First-principles data

## rhombohedral BiLaSbY (space group R3m)
r2SCAN+SOC results
formation energy: -1.3 eV/atom

## ReSe₄W, atomically thin sheet
optB88-vdW results
formation energy: -0.2 eV/atom

## tetragonal Ag₄BaCa₃F₄Se₂Te₂ (space group I4mm)
DFT-HSE06 results
formation energy: -2.1 eV/atom

## HfZr2Zn3 (space group P4/mmm)
r2SCAN+rVV10 results
formation energy: -0.3 eV/atom

## monoclinic Cd₄HgTe₅ (space group Cm)
DFT-r2SCAN results
formation energy: -0.5 eV/atom

## monoclinic CrSe₆Ta₂ (space group C2/m)
rVV10 results
formation energy: -0.6 eV/atom

## tetragonal CaCuGa₂Pt (space group I4̄m2)
DFT-PBEsol results
formation energy: -0.6 eV/atom

## cubic Ba₂SnZn (space group Fm3̄m)
DFT (LDA) results
remark: doubtful: it includes the strain energy of another functional's geometry
formation energy: -0.5 eV/atom

## NaAg2AsO4 (space group I-42m)
DFT-r2SCAN results
formation energy: -1.1 eV/atom

## Rb4NaAgLi2Te4 (space group I-42m)
DFT (LDA) results
formation energy: -1.0 eV/atom

## tetragonal CuGe₂SrZn (space group P4/nmm)
DFT-r2SCAN results
formation energy: -0.4 eV/atom

## tetragonal Co₅Fe₇Ni₂ (space group P4/mmm)
r2SCAN+rVV10 results
formation energy: -0.2 eV/atom